DFT results

DFT-r2SCAN run on YLi2RbCl6 (R-3, #148), under +5.4% shear between [0001] and [1-100] (remark: without LO-TO splitting) finished: highest-frequency Γ mode without LO–TO splitting = 320 cm-1
DFT (LDA) run on RhW (P4/mmm, #123) (remark: without LO-TO splitting) finished: highest-frequency Γ mode without LO–TO splitting = 185 cm-1
DFT-PBEsol run on ZnCaBaSb2 (Cmc21, #36) (remark: without LO-TO splitting) finished: highest-frequency Γ mode without LO–TO splitting = 227 cm-1
DFT-PBEsol run on LiScPtSn (F-43m) (remark: without LO-TO splitting) finished: highest-frequency Γ mode without LO–TO splitting = 365 cm-1
DFT-r2SCAN run on Pb3SnS4 (P4/mmm) (remark: without LO-TO splitting) finished: highest-frequency Γ mode without LO–TO splitting = 226 cm-1
DFT-PBEsol run on NbIrSn (F-43m) (remark: without LO-TO splitting) finished: highest-frequency Γ mode without LO–TO splitting = 197 cm-1
PET-OMAD-S (machine-learned potential) run on Mg4LaGe3 (P4/mmm, #123) (remark: without LO-TO splitting) finished: highest-frequency Γ mode without LO–TO splitting = 278 cm-1
PET-OMAD-S (machine-learned potential) run on Zn2InZr (P4/mmm, #123) (remark: without LO-TO splitting) finished: highest-frequency Γ mode without LO–TO splitting = 219 cm-1
rev-vdW-DF2 run on AuI (C2/m, #12) (remark: without LO-TO splitting) finished: highest-frequency Γ mode without LO–TO splitting = 170 cm-1
PET-MAD-S 1.6 (machine-learned potential) run on Pt2RhSc (P4/mmm, #123) (remark: without LO-TO splitting) finished: highest-frequency Γ mode without LO–TO splitting = 233 cm-1
DFT-PBEsol run on NbZrCGe (P-6m2) (remark: without LO-TO splitting) finished: highest-frequency Γ mode without LO–TO splitting = 595 cm-1
DFT-HSE06 run on ordered CdS0.2Se0.2Te0.6 (R3m, #160) (remark: without LO-TO splitting) finished: highest-frequency Γ mode without LO–TO splitting = 271 cm-1
DFT-PBEsol run on Ge6SiO8 (F-43m, #216) (remark: without LO-TO splitting) finished: highest-frequency Γ mode without LO–TO splitting = 862 cm-1
DFT-PBEsol run on half-Heusler PtScSb (F-43m, #216), (110) in-plane biaxial strain of -3% (remark: without LO-TO splitting) finished: highest-frequency Γ mode without LO–TO splitting = 258 cm-1
rVV10 run on CdSn2I6 (C2/m), -1% uniaxial strain along [100] (remark: without LO-TO splitting) finished: highest-frequency Γ mode without LO–TO splitting = 131 cm-1
GFN1-xTB (tight binding) run on ZrSe3 (P21/m, #11), (001) in-plane biaxial strain of -3% (remark: without LO-TO splitting) finished: highest-frequency Γ mode without LO–TO splitting = 228 cm-1 [measured: unstrained ZrSe3 (ZrSe3 type, P21/m): highest zone-centre phonon = 302 cm⁻¹ (Ag mode, Se-Se pair stretch, Raman)]